Calculated properties

When CN₂Nb₂W in Amm2, orthorhombic is calculated with HSE06 hybrid DFT, the calculated bandgap energy is 0.0 eV.